Formula & Symmetry & System & Functional & Result \\
\hline
BaSr₄La₄ & I4/mmm & - & WC & theoretical electronic band gap 0.00 eV \\
Mo₃Hg & Pm3̄n & - & DFT-r2SCAN & theoretical electronic band gap 0.00 eV \\
Al4P3Bi & I-42m & - & DFT-PBEsol & minimum optical phonon frequency ω_min at the Γ point (imaginary modes negative) 84.77 cm^-1 \\
YGa3 & Pm-3m & -3% biaxial strain in the (001) plane & DFT-r2SCAN & electronic density of states near the Fermi level (within about 0.2 eV) 0.402 states/eV per atom; energy relative to the unstrained structure 21.01 meV atom⁻¹; average in-plane stress (tensile positive) -5.811 GPa \\